First-principles data

* ScZr6Co2 intermetallic in Immm: DFT (r2SCAN) avg. Bader charge (Sc) 0.95 e, avg. Bader charge (Zr) 0.46 e, avg. Bader charge (Co) -1.85 e